Simulation summary

1. monoclinic zirconium(IV) oxide, F-Y pair (F(O)–Y(Zr)), charge -1, spin 1/2, on the O site with 3 Zr at a mean 2.09 Å, about C1 symmetry, nucleus: Zr with 7 O at 2.05 to 2.30 Å, 3.31 Å from the atom with the most spin: HSE06 hybrid DFT (remark: hardly checked against measurements for such a metal; much of the isotropic part may be the PAW potential's error; the isotropic part is numerically unsure by about 3 MHz; the orbital term is left out, and may be large; the isotropic part lacks core polarization) isotropic ⁹¹Zr hyperfine coupling a 10.3 MHz
2. hafnium zirconate (HfZrO4) (Pc), Al-N pair (Al(Hf)–N(O)), polar orthorhombic phase, Hf and Zr in alternate (001) planes, charge +1, spin 1/2, on the O site with 2 Hf and 1 Zr at a mean 2.11 Å, about C1 symmetry, nucleus: Zr with 6 O at 2.03 to 2.22 Å and 1 N at 2.36 Å, 2.36 Å from the atom with the most spin: PBEsol on HSE06 geometries (remark: the isotropic part is numerically unsure by about 3 MHz; the isotropic part lacks core polarization) isotropic ⁹¹Zr hyperfine coupling a 7.61 MHz